Simulation summary

When YRh2Sn (space group I4/mmm) is calculated with PBEsol+DMFT, the largest screened d-shell local moment in the paramagnetic phase is 0.000 μB, the largest instantaneous d-shell magnetic moment is 1.171 μB and the QP mass enhancement is 1.082.
We ran PBEsol+DMFT on ordered Mn3In0.5Ga0.5C (space group No. 225) (under uniaxial strain of -2% in the [001] direction) and found that its largest screened d-shell local moment in the paramagnetic phase is 2.605 μB and its largest instantaneous d-shell magnetic moment is 3.039 μB.
When CrGa2S4 (space group No. 164) ((0001) biaxial strain, ε = +1.5%) is calculated with PBEsol+DMFT, the largest screened d-shell local moment in the paramagnetic phase is 3.893 μB and the largest instantaneous d-shell magnetic moment is 4.015 μB.
We ran PBEsol+DMFT on Nb6PtAl (space group No. 200) and found that its largest screened d-shell local moment in the paramagnetic phase is 0.174 μB, its largest instantaneous d-shell magnetic moment is 1.744 μB and its QP mass enhancement is 1.141.
We ran PBEsol+DMFT on CuSnO2 (space group No. 194) and found that its largest screened d-shell local moment in the paramagnetic phase is 0.871 μB and its largest instantaneous d-shell magnetic moment is 0.964 μB.
When ZrNbGe2Sb2 (space group No. 99) is calculated with PBEsol+DMFT, the largest screened d-shell local moment in the paramagnetic phase is 0.067 μB, the largest instantaneous d-shell magnetic moment is 1.732 μB and the QP mass enhancement is 1.038.
We ran PBEsol+DMFT on MgLaPd2Al (space group No. 119) and found that its largest screened d-shell local moment in the paramagnetic phase is 0.003 μB, its largest instantaneous d-shell magnetic moment is 0.644 μB and its QP mass enhancement is 1.004.
We ran PBEsol+DMFT on NiPt5Fe2 (space group I4/mmm) (-2.4% biaxial strain in the (001) plane) and found that its largest screened d-shell local moment in the paramagnetic phase is 2.818 μB and its largest instantaneous d-shell magnetic moment is 2.977 μB.
We ran PBEsol+DMFT on TiAg3 (space group No. 194) and found that its largest screened d-shell local moment in the paramagnetic phase is 0.964 μB, its largest instantaneous d-shell magnetic moment is 1.889 μB and its QP mass enhancement is 1.755.
When NaRuF6 (space group No. 148) (+1% (0001) biaxial strain, out-of-plane dimension fixed) is calculated with PBEsol+DMFT, the largest screened d-shell local moment in the paramagnetic phase is 2.561 μB and the largest instantaneous d-shell magnetic moment is 2.800 μB.
We ran PBEsol+DMFT on MgVO2 (space group No. 12) (under uniaxial strain of +2% in the [100] direction) and found that its largest screened d-shell local moment in the paramagnetic phase is 2.891 μB and its largest instantaneous d-shell magnetic moment is 2.969 μB.
When LaMo2Si2C (space group No. 123) is calculated with PBEsol+DMFT, the largest screened d-shell local moment in the paramagnetic phase is 0.119 μB, the largest instantaneous d-shell magnetic moment is 1.725 μB and the QP mass enhancement is 1.105.